Calculations on the PdSe2 bilayer with r2SCAN+rVV10 yield a normal stiffness of 76.1 GPa/nm, an interlayer shear force constant per unit area of 26.6 GPa/nm and a spacing between the closest atomic planes of the two layers of 2.42 Å.